Computed values

With r2SCAN+rVV10, we obtain for Ca(001) on Al-ended Ti2AlC(0001) (211 MAX structure) an ideal work of separation of 1.35 J/m^2, a Wad (capped at 2γ_metal) of 1.10 J/m^2, an angle of contact of 0 degrees and an interfacial separation of 2.68 angstrom.

Calculations on scandium nitride (100) (Fm-3m) on top of zirconia(001) (P42/nmc) with r2SCAN+rVV10 yield an ideal work of separation of 1.85 J/m^2, a smallest cross-interface atomic separation of 2.05 angstrom and a dipole-induced potential shift at the interface of -1.55 eV.

With r2SCAN+rVV10 with HSE06 band edges, we obtain for actinium oxide (0001) (P-3m1)/molybdenum ditelluride (0001) (P63/mmc) a valence band lineup (Ac2O3 measured from MoTe2) of -0.707 eV and a conduction band lineup (Ac2O3 measured from MoTe2) of 2.97 eV.

Calculations on lead titanate (210) (P4mm)/strontium hydride bromide (001) (P4/nmm) with r2SCAN+rVV10 with HSE06 band edges yield a valence band lineup (PbTiO3 measured from SrHBr) of 0.802 eV and a conduction band lineup (PbTiO3 measured from SrHBr) of -1.12 eV.

Calculations on gallium selenide (0001) (P63/mmc)/titanium dioxide (110) (P42/mnm) with r2SCAN+rVV10 with HSE06 band edges yield a valence band lineup (GaSe measured from TiO2) of 2.55 eV and a conduction band lineup (GaSe measured from TiO2) of 0.972 eV.

With r2SCAN+rVV10, we obtain for Pm-3m PbTiO3(100) on P42/mnm MgF2(110) an ideal work of separation of 0.808 J/m^2, a smallest cross-interface atomic separation of 2.00 angstrom and a dipole-induced potential shift at the interface of -0.868 eV.

Calculations on amorphous Mg0.7Hf0.3O1.3 on GaN with dielectric-dependent PBE0 (remark: a learned potential made the glass) yield a calculated gate dielectric bandgap of 6.00 eV.

Calculations on sodium oxide (110) (Fm-3m)/lithium zinc phosphide (110) (F-43m) with r2SCAN+rVV10 with HSE06 band edges yield a valence band lineup (Na2O measured from LiZnP) of -2.03 eV and a conduction band lineup (Na2O measured from LiZnP) of -0.292 eV.

With r2SCAN+rVV10, we obtain for thorium oxyselenide (001) (P4/nmm) on top of barium stannate (100) (Pm-3m), coincidence cell 3 an ideal work of separation of 0.864 J/m^2, a smallest cross-interface atomic separation of 2.05 angstrom and a dipole-induced potential shift at the interface of 1.16 eV.

Calculations on bilayer Bi2S3 with r2SCAN+rVV10 yield an interfacial normal stiffness of 39.4 GPa/nm, a shear stiffness of 16.4 GPa/nm and an interlayer distance between facing atomic planes of 2.79 angstrom.

Calculations on the junction between β-Al0.75In0.25GaO3 and β-AlIn0.5Ga0.5O3 (substrate: β-Al0.75In0.25GaO3(010)) with a dielectric-dependent hybrid + SOC (remark: this method failed a lab check: barrier for holes) yield a valence band lineup (β-Al0.75In0.25GaO3 measured from β-AlIn0.5Ga0.5O3) of 0.0856 eV.

With r2SCAN+rVV10, we obtain for Fm-3m Co2MnGe(110) on I-42d CuAlSe2(110) a smallest cross-interface atomic separation of 2.38 angstrom and a dipole-induced potential shift at the interface of 0.555 eV.

With r2SCAN+rVV10, we obtain for ML WSSe (S side down) on a Ti2CCl2 electrode an unrelaxed separation energy per unit area of 0.307 J/m^2, an interfacial spacing of 3.17 angstrom, a contact work function of 4.62 eV and a change in vacuum level upon adsorption of the 2D material of -0.562 eV.

Calculations on bismuth telluride (0001) (R-3m) on top of lanthanum oxide (0001) (P-3m1) with r2SCAN+rVV10 yield an ideal work of separation of 0.301 J/m^2, a smallest cross-interface atomic separation of 3.22 angstrom and a dipole-induced potential shift at the interface of 0.107 eV.

With r2SCAN+rVV10, we obtain for 1L-tungsten diselenide/1L-MgPSe3 a binding energy per unit area of 14.5 meV Å⁻², an interlayer spacing of 3.62 angstrom and an interface dipole (ID) of 0.0436 eV.

With r2SCAN+rVV10 with HSE06 band edges, we obtain for Pm-3m K3OI(110) on I-42d CuInSe2(110), fit 2 a valence band lineup (K3OI measured from CuInSe2) of 0.690 eV and a conduction band lineup (K3OI measured from CuInSe2) of 2.30 eV.